Computed values

[HSE06] Si jump around site 8 (Si-O-Si bond angles of 129° and 153°) along O-Si⁴⁺-O in Si(110)/SiO2 interface model A: defect formation energy E_form, taking the atom in crystalline silicon as the reference = 3.75 eV, net energy change on hopping = 0.04 eV, Em = 0.69 eV